Calculated properties

Q: What does PBE give for B1 strontium monotelluride?
A: The atomic volume is 37.7 A^3/atom.

Task: estimate the PW91 result for the (110) surface of anatase-type ZrO2 (space group I41/amd) (4.3 Å film) (remark: doubtful: it includes the strain energy of another functional's geometry).
Answer: surface energy σ 1.65 J m-2
In the lab, ZrO2 (monoclinic, P21/c) shows a mean surface energy of 1.9 J/m² (surface enthalpy, derived from experimental data).

Q: What does PBE give for the TiNbSi4 (010) surface (space group #38) (7.0 Å slab)?
A: The N(E) within ~0.2 eV of EF is 0.491 states/eV per atom.

Task: estimate the PBE result for the (100) face of zirconium titanate (ZrTiO4) (space group #31) (3.9 Å slab).
Answer: VBM depth below vacuum 7.56 eV

Task: estimate the PBE result for Nb substituting for W (site 2 of 4) in W4Se5Te3 (space group P3m1) (1 in 12) (remark: doubtful).
Answer: net spin magnetisation per cell 0.456 μ_B and largest single-site spin moment (m_max) 0.101 μ_B

Task: estimate the HSE06@PBE result for the (11-20) surface of Cd3SeTe2 (space group P3m1) (4.6 Å film).
Answer: theoretical bandgap 2.59 eV

Q: What does LDA give for the B20 nickel monosilicide (001) surface (4.5 Å slab)?
A: The N(E) within ~0.2 eV of EF is 0.326 states/eV per atom.

Q: What does PET-OMat-S (machine-learned potential) give for Na3Li3ZnGa2 (space group Cm) (remark: doubtful)?
A: The atomic volume is 22.4 A^3/atom.

Q: What does SevenNet-l3i5 (machine-learned potential) give for the neutral point defect V_Sn in silver tin diselenide (AgSnSe2) (space group #166) (pure-element reservoirs, 28-atom supercell)?
A: The energy of formation is 0.80 eV.

Task: estimate the rSCAN result for ScIn2AlO6 (space group #146).
Answer: theoretical largest energy gap near the Fermi level 3.521 eV and theoretical gap between the highest occupied and lowest unoccupied levels 3.521 eV

Task: estimate the r²SCAN+D3(BJ) result for VMo3Te8 (space group Pm).
Answer: lattice constant a 6.363 angstrom, cell parameter along the b axis 3.506 angstrom, unit-cell edge length c 13.42 angstrom, mass density 7.554 g cm⁻³, average nearest-neighbor distance ⟨dNN⟩ 2.710 angstrom and interaxial angle β in the conventional cell 93.32 deg

Q: What does PBE give for the NaAg4Br5 (100) surface (space group #12) (17.9 Å slab)?
A: The VBM depth below vacuum is 6.04 eV.